DFT results

polar o-phase (Pca21) Hf0.5Zr0.5O2(001) with ZrN(110) top and bottom contacts shorted together, 8 cation planes thick, ordered alloy, rock-salt ZrN strained to fit the film, abrupt single-domain model, polarization counted from cubic fluorite by r2SCAN+rVV10 (remark: not checked against measurements; the electrode is strained by up to 6.4%; an electrode reconstructed) => out-of-plane polarization ratio P_mid-film/P_bulk 94 %
polar Pca2_1 Hf0.5Zr0.5O2(001) slab between the (111) faces of two nickel electrodes shorted together, 8 cation planes thick, ordered alloy, fcc Ni strained to fit the film, abrupt single-domain model, polarization counted from cubic fluorite by r2SCAN+rVV10 (remark: not checked against measurements) => out-of-plane polarization ratio P_mid-film/P_bulk 111 %
Al(111)/wz-Al0.86Sc0.14N(0001)/Al(111) heterostructure under short-circuit conditions, 8 cation planes thick, ordered alloy with zigzag chains of the rarer cation, fcc Al strained to fit the film, abrupt single-domain model by r2SCAN+rVV10 (remark: not checked against measurements; an electrode reconstructed) => out-of-plane polarization ratio P_mid-film/P_bulk 101 %
a shorted capacitor of wurtzite Al0.67Sc0.33N (0001) between Mo(110) electrodes, 8 cation planes thick, ordered alloy with zigzag chains of the rarer cation, bcc Mo strained to fit the film, abrupt single-domain model, with 1/3 N removed for each outermost cation at its top interface, polarized away from the top interface by r2SCAN+rVV10 (remark: not checked against measurements) => out-of-plane polarization ratio P_mid-film/P_bulk 103 %